Calculated properties

Compound & System & Method & Remark & Reaction energy (each species adsorbed separately) [eV] \\
\hline
the reaction H2O* → OH* + H* on Mo(110) precovered with 1.1 PhMe per nm² & 1.75 nm² cell & rev-vdW-DF2 & not checked against measurements & -1.44 \\